DFT results

Compound & Symmetry & Case & Theory & Isomer shift (IS) at the Ir site relative to Ir metal [mm/s] \\
\hline
Hf4Co2IrCu & R-3m & 193Ir Mössbauer spectrum & r2SCAN & 1.98 \\
Y4Ir2InGe4 & C2/m & 193Ir Mössbauer spectrum & r2SCAN & -0.45 \\
Sc2Ir3Al & P63/mmc & 193Ir Mössbauer spectrum & r2SCAN & 0.89 \\
LaCoIrP2 & I-4m2 & 193Ir Mössbauer spectrum & r2SCAN & 0.18 \\
F7 Ir1 Rb3 & Cm, #8 & 193Ir nuclear gamma resonance (NGR) spectrum & r2SCAN & -1.66 \\
Ni5Ir & Cm & 193Ir Mössbauer spectrum & r2SCAN & 1.10 \\
TlAg2IrCl6 & R-3 & 193Ir Mössbauer spectrum & r²SCAN+rVV10 & -1.90 \\
Ga1 In3 Ir1 Sr1 & Pmma, #51 & 193Ir nuclear gamma resonance (NGR) spectrum & r2SCAN & -0.32 \\
Ag1 Ir2 Y5 & I4/mcm, #140 & 193Ir nuclear gamma resonance (NGR) spectrum & r2SCAN & 2.57 \\
Ir1 Nb1 Pt1 W1 & Pmmm, #47 & 193Ir nuclear gamma resonance (NGR) spectrum & r2SCAN & 0.75 \\
Cu1 Ge2 Ir1 Y1 & I-4m2, #119 & 193Ir nuclear gamma resonance (NGR) spectrum & r2SCAN & -0.27 \\
Ir1 La1 Pt1 & P-6m2, #187 & 193Ir nuclear gamma resonance (NGR) spectrum & r2SCAN & 1.74 \\
I3 Ir1 & C2/m, #12 & 193Ir nuclear gamma resonance (NGR) spectrum & r²SCAN+rVV10 & -1.46 \\
Ir2 La3 Zn4 & C2/m, #12 & 193Ir nuclear gamma resonance (NGR) spectrum & r2SCAN & 1.66 \\
Ga3 Ir2 Ni3 & Cmmm, #65 & 193Ir nuclear gamma resonance (NGR) spectrum & r2SCAN & -0.54 \\
CaIr4Bi12 & Im-3 & 193Ir Mössbauer spectrum & r²SCAN+rVV10 & -0.67 \\
ScTiIr2 & P4/mmm & 193Ir Mössbauer spectrum & r2SCAN & 1.28 \\
Ir1 Pt1 Te3 & R-3m, #166 & 193Ir nuclear gamma resonance (NGR) spectrum & r²SCAN+rVV10 & -0.30 \\
Ca6 Ir1 Pt1 & P-31c, #163 & 193Ir nuclear gamma resonance (NGR) spectrum & r2SCAN & 2.75 \\
Hf3 Ir2 Zn1 & P4/mmm, #123 & 193Ir nuclear gamma resonance (NGR) spectrum & r2SCAN & 1.53 \\
Fe2 Ir1 Pt5 & Pbam, #55 & 193Ir nuclear gamma resonance (NGR) spectrum & r2SCAN & -0.21 \\
Ir1 Ni6 V1 & Amm2, #38 & 193Ir nuclear gamma resonance (NGR) spectrum & r2SCAN & 1.37 \\
Al2 Ir2 Y1 & I4/mmm, #139 & 193Ir nuclear gamma resonance (NGR) spectrum & r2SCAN & 1.66 \\
Br6 In1 Ir1 & C2, #5 & 193Ir nuclear gamma resonance (NGR) spectrum & r²SCAN+rVV10 & -1.85 \\
Mg2IrGa3 & P63/mmc & 193Ir Mössbauer spectrum & r2SCAN & -0.30 \\
Ac2 Br1 Ir1 & R-3m, #166 & 193Ir nuclear gamma resonance (NGR) spectrum & r²SCAN+rVV10 & 3.25 \\
Hf1 Ir2 Yb1 & P4/mmm, #123 & 193Ir nuclear gamma resonance (NGR) spectrum & r2SCAN & 1.18 \\
Ga1 Ir2 Sr2 & C2/c, #15 & 193Ir nuclear gamma resonance (NGR) spectrum & r2SCAN & 1.38 \\
IrAu2Sn4 & C2/m & 193Ir Mössbauer spectrum & r2SCAN & -0.50 \\
Hf1 Ir2 Ti1 Y1 & I-4m2, #119 & 193Ir nuclear gamma resonance (NGR) spectrum & r2SCAN & 2.68 \\
Ir2 Pd1 Zn8 & Immm, #71 & 193Ir nuclear gamma resonance (NGR) spectrum & r2SCAN & 0.03 \\
Ir2 Mg8 Pd1 & Immm, #71 & 193Ir nuclear gamma resonance (NGR) spectrum & r2SCAN & 1.06 \\